formula & space group & system & method & remark & result \\
\hline
Bi$_4$In$_2$S$_9$ & P-3c1 & excess electron self-trapped as a small polaron & r2SCAN+rVV10 & no self-trapped carrier was found & trapping energy 0.00 eV \\
C$_{13}$H$_8$AgF$_3$N$_2$O$_3$S$_2$ & P-1 & self-trapped hole (STH) & r2SCAN+rVV10 & - & trapping energy 0.36 eV; level above valence band 0.83 eV; distortion energy 0.47 eV; hopping barrier 0.20 eV \\
CaIrO3-type MgGeO$_3$ & - & self-trapped hole (STH) & r2SCAN & - & trapping energy 0.98 eV; level above valence band 2.47 eV; distortion energy 1.49 eV \\
orthorhombic Sb2Se3 & Pnma & self-trapped hole & r2SCAN+rVV10 & The perfect crystal gains by a distortion that a defect or a carrier set off in another calculation, so it is probably unstable at 0 K, and these numbers are for the undistorted form; no self-trapped carrier was found & trapping energy 0.00 eV \\